Hf3WN6 (space group I212121); DFT (r2SCAN); formation energy -1.47 eV/atom
Ti₂MnIr (space group #123); DFT (r2SCAN); formation energy -0.65 eV/atom
HgSc₅Cr₅F₃₀ (space group #82); r2SCAN+U; formation energy -3.52 eV/atom
Te₂Br (space group #12); r2SCAN+rVV10; formation energy -0.16 eV/atom; vs expt.: Te2Br (phase not stated): formation enthalpy -48.2 kJ/mol, or -0.167 eV/atom (298 K, e.m.f. of galvanic cells)
GaGeO₂ (space group #12), non-spin-polarized; r2SCAN+rVV10; formation energy -1.48 eV/atom
CaYMnZrO6 (space group Cc); DFT (r2SCAN); formation energy -3.24 eV/atom
ScSiBi₄ (space group #11); r2SCAN+rVV10; formation energy -0.12 eV/atom
LaTaTcO6 (space group C2/m); DFT (r2SCAN); formation energy -2.87 eV/atom
Na₄Ni₅O₁₀ (space group #2); hybrid DFT (HSE06); formation energy -1.27 eV/atom
YSi5 (space group P-3m1); DFT (r2SCAN); formation energy -0.22 eV/atom
ZnGa₂SiO₆ (space group #39); DFT (r2SCAN); formation energy -2.28 eV/atom
Ti₃W₄C₅ (space group #166); DFT (r2SCAN); formation energy -0.57 eV/atom